Q: What does transition-state theory on PBEsol with r2SCAN+rVV10's prefactor give for an individual Ag adatom at the Al(111) B-step with triangular microfacets (remark: the same calculation in r2SCAN+rVV10 missed its lab check on barriers; only a scale, as the barrier is under 3 kT)?
A: The single-path rate of terrace migration by hopping at 25 °C is 1.8e+11 s⁻¹, the single-path rate of terrace migration by hopping at 100 °C is 2.7e+11 s⁻¹, the single-path rate of terrace migration by hopping at 250 °C is 4.3e+11 s⁻¹ and the single-path rate of terrace migration by hopping at 400 °C is 5.7e+11 s⁻¹.